Crystal  Space group  Method  Remark  Alloy formation enthalpy from the Immm parent compounds CaPb2Te3 and CaSn2Te3 [meV/atom]
Ca2SnPb3Te6  C2  HSEsol  doubtful: it includes the strain energy of another functional's geometry  1.037
Ca2Sn3PbTe6  C2  vdW-DF3-opt1  doubtful: it includes the strain energy of another functional's geometry  0.751